According to PBEsol, B2NP (P3m1) (+1% uniaxial strain along [1-100], other dimensions held) has a mean distance to the nearest neighbour of 1.691 Å, a shortest distance from P to its first shell of neighbours of 1.848 Å and a longest distance from P to its first shell of neighbours of 1.975 Å.